Compound, Space group, Functional, Result
rhombohedral PbSnTe₂, R3̄m, r²SCAN+rVV10, atomic volume 33.0 A^3/atom
PdCu2H2, P-3m1, "a learned potential, which relaxed it where DFT didn't", MLFF-relaxed volume 8.75 A^3/atom; MLFF formation energy at the MLFF-optimized geometry 0.069 eV/atom; energy above the convex hull after relaxation with a machine-learned potential alone 157 meV per atom
NaReN2, P-6m2, DFT-r2SCAN, magnetic moment 0.00 μ_B/atom
tetragonal Ti₂NbIn, P4/mmm, DFT-r2SCAN, max. atomic moment 0.55 Bohr magnetons; magnitude of the spin polarization at the Fermi level 0.0 %
rhombohedral PbSnGe₂Te₄, R3m, r²SCAN+rVV10, formation energy from the elements -0.19 eV/atom
tetragonal Pt₅InGe, P4/mmm, DFT-r2SCAN, ρ_calc 16.88 g/cm³; energy above the lowest-energy combination of other phases -13 meV per atom; E_coh 5.41 eV/atom; DOS at the Fermi level 0.43 per eV per atom
tetragonal KRh₂As₂, I4/mmm, DFT-PBEsol, 300 K nanowire resistivity for a square cross section 8 nm on a side 35.3 μΩ cm
cubic Rb₂MgSnF₆, Fm3̄m, r²SCAN+rVV10, computed smallest valence-to-conduction band separation at the same k-point 4.75 eV
cubic Li₈BaPd, Fm3̄m, DFT-r2SCAN, formation energy from the elements -0.06 eV/atom
rhombohedral Ba₃SnSe₃S, R3m, DFT-r2SCAN, smallest principal value of the conduction-band effective mass tensor 0.22 m_e; maximum directional electron effective mass 0.37 m_e; conduction-band density of states effective mass 0.29 m_e; vertical energy gap from the conduction band edge to the next band up 0.42 eV; minimum CB to CB+1 separation ΔE_min around the CBM 0.36 eV; lowest hole effective mass in any crystal direction 0.30 m_e
monoclinic Li₄AgCl₅, C2/m, r²SCAN+rVV10, effective hole mass m_h* along the direction of largest mass 12.15 m_e; energy separation between the highest and second-highest valence bands at the VBM k-point 0.29 eV; minimum CB to CB+1 separation ΔE_min around the CBM 2.28 eV; minimum energy spacing between the highest and second-highest valence bands near the band edge 0.07 eV; energy of the lowest opposite-spin conduction state above the conduction band minimum 0.00 eV; energy separation between the VBM and the opposite-spin valence band edge 0.00 eV
NiAs-type VP, P63/mmc, DFT-r2SCAN, max. atomic moment 1.14 Bohr magnetons; net magnetization 0.00 T; magnitude of the spin polarization at the Fermi level 0.0 %; magnetic energy difference ΔE = E_other − E_FM (lowest-energy other order) -61 meV per magnetic atom